First-principles data

According to HSE06 on r²SCAN geometries, the recoil ejection of O from the surface of Cl-covered monoclinic HfO₂(1̄11) with 2.3 terminal (on-top) and 6.9 bridging Cl per nm² (kick 25° from the outward normal at a random open azimuth to the O atom, which has 3 O-Hf bonds to the surface and lies 2.20 Å below the highest atom, 1.31 nm² cell at 0 K) (remark: not checked against measurements) has a frozen-atom removal energy (to take neutral O far away with every atom frozen) of 8.88 eV.